First-principles data

clean GaAs(001)-c(4×4)β, strained by −3.0% in its plane, neutral Sb atom on As's site, 1.20 nm² supercell
functional: r2SCAN+rVV10
average bond length between Sb in the outermost atomic layer and its host neighbors: 2.69 angstrom
mean length of the Sb atom's bonds to the host (in the second atomic layer (a fourfold site next to two anions)): 2.63 Å
mean length of the Sb atom's bonds to the host (in the second atomic layer (a threefold site next to one anion)): 2.64 Å
average antimony–host bond distance in the fourth atomic layer: 2.60 angstrom
average bond length between a Sb atom in the sixth atomic layer and its host neighbors: 2.56 angstrom
mean length of the Sb atom's bonds to the host (in the eighth atomic layer): 2.56 Å